Simulation summary

| Formula | Symmetry | System | Theory | Remark | Highest-frequency Γ mode without LO–TO splitting [cm^-1] |
|---|---|---|---|---|---|
| B2 nickel monoaluminide | Pm-3m | applied [001]–[110] shear of +4.5% | HSE06 | without LO-TO splitting | 323 |
| MgHf2Au3 | P4/mmm | - | N12 | without LO-TO splitting | 233 |
| YIrP2 | I-4m2 | - | PBEsol | without LO-TO splitting | 386 |
| Cd3Hg3Se2Te4 | Cm | +1.2% uniaxial strain parallel to [010] | r2SCAN | without LO-TO splitting | 172 |
| CaZrCo2 | P4/mmm | on the lattice of CaZrIr2 | r2SCAN | without LO-TO splitting | 211 |
| BiSbGeO5 | Cm | +0.8% uniaxial strain parallel to [001] | r2SCAN | without LO-TO splitting | 896 |
| CsAgSe | P63/mmc | - | PET-MAD-S 1.6 (machine-learned potential) | without LO-TO splitting | 147 |
| LaY2LuO6 | P3m1 | - | PBEsol | without LO-TO splitting | 547 |
| CaOF | C2/m | - | r²SCAN+D3(BJ) | without LO-TO splitting | 903 |
| Y2Sc2AlN5 | R3m | +2% uniaxial strain along [1-100], other dimensions held | PBEsol | without LO-TO splitting | 627 |
| In5AlP4As2 | P3m1 | - | PET-MAD-S 1.6 (machine-learned potential) | without LO-TO splitting | 424 |
| ordered ScIn0.75Ga0.25O3 | P-1 | - | r2SCAN | without LO-TO splitting | 673 |
| SrCoO6I | P312 | - | SevenNet-l3i5 (machine-learned potential) | without LO-TO splitting | 630 |
| NbZn2Ga | P4/mmm | uniaxial strain ∥ [100]: -2.25%, transverse dimensions constant | PBEsol | without LO-TO splitting | 269 |
| Fe2TaGe | Fm-3m | - | PBEsol | without LO-TO splitting | 226 |
| orthorhombic copper monotelluride | - | - | rVV10 | without LO-TO splitting | 194 |